Within r2SCAN+rVV10, amorphous Si0.91B0.09OxNy (N/(N+O) = 0.71) (remark: a learned potential made the glass) is found to have a density of 2.857 g/cm³, a Young's modulus of 204.392 GPa, a mean coordination of the cations of 3.930, a mean bond length of 1.698 Å and a formation energy of -1.505 eV/atom.